First-principles data

## hexagonal La2O3 [P-3m1], Ni on La's site, charge 0, spin 3/2, about C3v symmetry, nucleus: La with 7 O at 2.34 to 2.74 Å, 3.34 Å from the atom with the most spin, mean of 3 alike
r2SCAN on HSE06 geometries results
remark: hardly checked against measurements for such a metal; the isotropic part lacks core polarization
¹³⁹La isotropic hyperfine coupling constant: -2.13 MHz
anisotropic HF constant b of ¹³⁹La (defined by A∥ = a + 2b): 0.37 MHz